Calculated properties

Within r²SCAN+rVV10, the reaction AlCH3(g) → AlCH3* (adsorption of a growth species) on GaN (000-1) face covered with adsorbed hydrogen (75% H coverage of the top-layer atoms, lateral cell area 1.05 nm²) (remark: not checked against measurements) is found to have an E_ads (negative for exothermic adsorption) of -1.79 eV. Within rev-vdW-DF2, the boron atom adsorbed on the Si termination of NbSi2(10-12) (1.0 boron atoms per square nanometre, energetically most favourable site) (remark: this method missed its lab check on pure metals) is found to have an adsorption energy of B relative to gas-phase BH3 − 3/2 H2 (negative = exothermic) of -1.18 eV. Within rev-vdW-DF2, atomic N on the Si/Ti-terminated C54-TiSi2(131) surface (a < b < c axes, 1.4 N atoms/nm² coverage, lowest-energy site) (remark: this method missed its lab check on pure metals) is found to have an adsorption energy of N relative to gas-phase NH3 − 3/2 H2 (negative = exothermic) of -0.78 eV. the surface-bound B atom on a slab of CoSi2(110) with Co and Si in the top layer (1.2 boron atoms per square nanometre, energetically most favourable site) was studied in RPBE on rescaled rev-vdW-DF2 geometries (remark: the same calculation in rev-vdW-DF2 missed its lab check on pure metals), where its adsorption energy of B relative to gas-phase BH3 − 3/2 H2 (negative = exothermic) equals -0.03 eV. The reaction P2(g) → P2* (adsorption of a growth species) on clean InSb(110) (1.80 nm² cell) was studied in RPBE//r²SCAN+rVV10 (remark: not checked against measurements), where its E_ads (negative for exothermic adsorption) equals -0.29 eV. one H2 molecule on free-standing monolayer h-BN with a triangular 16-atom hole (ten B and six N) whose 12 rim atoms are replaced by O (relaxed defect asymmetric between its two sides, one designated the upper) was studied in RPBE-D3(0) on r²SCAN+rVV10 geometries (remark: r2SCAN+rVV10 missed its lab check on the few such cases measured), where its ΔE_ads for physisorption on the top side, negative when bound equals -0.069 eV. one Ar atom on free-standing monolayer 1H-WSe2 with a double Se vacancy spanning both faces at minimum separation was studied in r²SCAN+rVV10 (remark: r2SCAN+rVV10 missed its lab check on the few such cases measured), where its physisorption energy E_phys (negative if exothermic) equals -0.153 eV. The reaction As2(g) → As2* (adsorption of a growth species) on clean (110) surface of InAs (surface supercell of 1.57 nm²) was studied in HSE06-D3(BJ)//r²SCAN+rVV10 (remark: not checked against measurements; includes a rearrangement of the surface), where its E_ads (negative for exothermic adsorption) equals -1.64 eV. Within RPBE//r²SCAN+rVV10, the reaction InCH3(g) → InCH3* (adsorption of a growth species) on α phase of the clean GaAs(001)-c(4×4) surface (surface supercell of 1.28 nm²) (remark: not checked against measurements; a bond of the slab itself opens) is found to have an E_ads (negative for exothermic adsorption) of -1.23 eV. Within ωB97M-V//r²SCAN+rVV10, atomic H adsorbed on bare diamond(100), with symmetric dimers (2×1) (surface concentration 0.99E14 cm-2) (remark: the same calculation in r2SCAN+rVV10 missed its lab check) is found to have a ΔE_ads relative to ½ H2(g) of -1.72 eV. one He atom on defective freestanding ML 1H-MoSe2 (single Se vacancy in the top plane) was studied in HSE06-D3(BJ) on r²SCAN+rVV10 geometries (remark: r2SCAN+rVV10 missed its lab check on the few such cases measured), where its ΔE_ads for physisorption on the top side, negative when bound equals -0.036 eV. Within rev-vdW-DF2 on r²SCAN+rVV10 geometries, one HF molecule on a freestanding defect-free InSe single layer (remark: r2SCAN+rVV10 missed its lab check on the few such cases measured) is found to have a physisorption energy E_phys (negative if exothermic) of -0.148 eV.